Calculated properties

calcium magnesium titanium oxide CaMgTi₂O₆ (space group P4₂mc, tetragonal); r2SCAN, static, by perturbation theory; maximum static SHG coefficient for parallel polarizations: 15.03 pm/V; powder-averaged static SHG coefficient: 11.02 pm/V
potassium lithium niobium oxide K₂LiNbO₄ (space group C2/m, monoclinic); the static χ⁽²⁾, static, by perturbation theory; maximum static SHG coefficient for parallel polarizations: 0.00 pm/V; powder-averaged static SHG coefficient: 0.00 pm/V
RbTl(SeO₄)₂ (space group P321, trigonal); r2SCAN, static, by perturbation theory; maximum static SHG coefficient for parallel polarizations: 2.89 pm/V; powder-averaged static SHG coefficient: 2.00 pm/V
KLiSi₂O₅ (space group P2₁, monoclinic); r2SCAN, static, by perturbation theory; maximum static SHG coefficient for parallel polarizations: 0.23 pm/V; powder-averaged static SHG coefficient: 0.16 pm/V
Li2SO4·H2O (space group P21); r2SCAN, static, by perturbation theory; maximum static SHG coefficient for parallel polarizations: 0.26 pm/V; powder-averaged static SHG coefficient: 0.19 pm/V
Li₂BaGeO₄ (space group P3₁21, trigonal); r2SCAN, static, by perturbation theory; maximum static SHG coefficient for parallel polarizations: 0.58 pm/V; powder-averaged static SHG coefficient: 0.40 pm/V
cesium gallium hydride CsGaH₄ (space group P4₂/nmc, tetragonal); the static χ⁽²⁾, static, by perturbation theory; maximum static SHG coefficient for parallel polarizations: 0.00 pm/V; powder-averaged static SHG coefficient: 0.00 pm/V
PbAl(OH)2F3 (space group P-1); the static χ⁽²⁾, static, by perturbation theory; maximum static SHG coefficient for parallel polarizations: 0.00 pm/V; powder-averaged static SHG coefficient: 0.00 pm/V